Computed values

Rh2GeSb (Pmn21, orthorhombic) by DFT (r2SCAN) => L* 78, CIELAB a* -1, CIELAB b* (+ yellow, − blue) 4, CIE 1976 a,b chroma 4
CuN4S4Cl2 (Pnma) by r2SCAN+rVV10 => maximum spin moment within an atomic sphere 0.58 μB, energy change from the most favourable altermagnetic order to the most favourable competing order -7.7 meV per magnetic atom